Task: estimate the SCAN+rVV10 result for In2S (space group Cmcm, no. 63).
Answer: mean density of states in a window of roughly ±0.2 eV centred on EF 0.199 states/eV per atom

Task: estimate the PBEsol+DMFT result for VMo3N4 (space group P-6m2) (+3.6% shear strain between [0001] and [1-100]).
Answer: calculated E_gap 0.00 eV

Q: What does SCAN give for Pt2CuAl (space group Pmmm, no. 47)?
A: The cell volume per atom is 13.3 A^3/atom.

Q: What does HSE06 give for V2NbFe (space group Fm-3m, no. 225)?
A: The cell volume per atom is 13.1 A^3/atom.

Q: What does r2SCAN give for Al3PSb2 (space group I-4m2, no. 119) (+0.5% (110) biaxial strain)?
A: The lowest zone-center optical phonon frequency (negative if imaginary) is 67.76 cm^-1, the average lattice thermal conductivity at room temperature is 32.13 W/mK, the in-plane (⊥ c) lattice thermal conductivity at room temperature is 35.83 W/mK and the directionally averaged lattice thermal conductivity at room temperature without isotope scattering is 32.95 W/mK.

Q: What does EAM (force field) give for full-Heusler TaFe2Al (at 4 gigapascals)?
A: The cell volume per atom is 13.2 A^3/atom.

Q: What does AM05 give for Nb5In (space group P4/mmm, no. 123)?
A: The mean density of states in a window of roughly ±0.2 eV centred on EF is 0.771 states/eV per atom.

Task: estimate the RPA@r2SCAN result for SrO (space group P6_3/mmc, no. 194) (relaxed from P63/mmc).
Answer: E − E_rocksalt 95.93 meV atom⁻¹